{"compound": "CuZn2RhO4 (copper zinc rhodium oxide)", "space_group": "P-3m1, no. 164", "system": "temperature: 300", "method": "Boltzmann equation in PET-MAD, on a structure that the potential relaxed and DFT didn't", "mean lattice thermal conductivity κ_L at 300 K (BTE, machine learning potential) [W/m·K]": 27.24, "largest eigenvalue of the κ_l tensor at 300 K (MLIP + BTE) [W/m·K]": 33.17, "phonon thermal conductivity κ_ph in the direction where it is lowest, from the Boltzmann equation with an ML potential at 300 K [W/m·K]": 15.39, "ratio of κ_L along the most conductive direction to that along the least conductive at 300 K (Boltzmann transport, ML interatomic potential)": 2.15, "mean phonon thermal conductivity κ_ph at 300 K for isotopically pure material (Boltzmann transport, machine-learned force field) [W/m·K]": 28.41, "average fractional linewidth Γ/ω at T = 300 K from the phonon BTE with an ML potential [%]": 0.9}
{"compound": "cadmium metastannate", "space_group": "Pnma, no. 62", "system": "temperature: 300", "method": "Boltzmann equation in PET-MAD, on a structure that the potential relaxed and DFT didn't", "mean lattice thermal conductivity κ_L at 300 K (BTE, machine learning potential) [W/m·K]": 3.58, "largest eigenvalue of the κ_l tensor at 300 K (MLIP + BTE) [W/m·K]": 3.97, "phonon thermal conductivity κ_ph in the direction where it is lowest, from the Boltzmann equation with an ML potential at 300 K [W/m·K]": 3.07, "ratio of κ_L along the most conductive direction to that along the least conductive at 300 K (Boltzmann transport, ML interatomic potential)": 1.29, "mean phonon thermal conductivity κ_ph at 300 K for isotopically pure material (Boltzmann transport, machine-learned force field) [W/m·K]": 3.60, "average fractional linewidth Γ/ω at T = 300 K from the phonon BTE with an ML potential [%]": 3.5}
{"compound": "Cs4AgGaTe4", "space_group": "I222", "system": "temperature: 300", "method": "Boltzmann equation in PET-MAD, on a structure that the potential relaxed and DFT didn't", "mean lattice thermal conductivity κ_L at 300 K (BTE, machine learning potential) [W/m·K]": 0.42, "largest eigenvalue of the κ_l tensor at 300 K (MLIP + BTE) [W/m·K]": 0.60, "phonon thermal conductivity κ_ph in the direction where it is lowest, from the Boltzmann equation with an ML potential at 300 K [W/m·K]": 0.27, "ratio of κ_L along the most conductive direction to that along the least conductive at 300 K (Boltzmann transport, ML interatomic potential)": 2.25, "mean phonon thermal conductivity κ_ph at 300 K for isotopically pure material (Boltzmann transport, machine-learned force field) [W/m·K]": 0.42, "average fractional linewidth Γ/ω at T = 300 K from the phonon BTE with an ML potential [%]": 5.9}
{"compound": "magnesium metaphosphate", "space_group": "C2/c, no. 15", "system": "temperature: 300", "method": "Boltzmann equation in PET-MAD, on a structure that the potential relaxed and DFT didn't", "mean lattice thermal conductivity κ_L at 300 K (BTE, machine learning potential) [W/m·K]": 6.38, "largest eigenvalue of the κ_l tensor at 300 K (MLIP + BTE) [W/m·K]": 11.21, "phonon thermal conductivity κ_ph in the direction where it is lowest, from the Boltzmann equation with an ML potential at 300 K [W/m·K]": 3.24, "ratio of κ_L along the most conductive direction to that along the least conductive at 300 K (Boltzmann transport, ML interatomic potential)": 3.46, "mean phonon thermal conductivity κ_ph at 300 K for isotopically pure material (Boltzmann transport, machine-learned force field) [W/m·K]": 6.41, "average fractional linewidth Γ/ω at T = 300 K from the phonon BTE with an ML potential [%]": 1.6}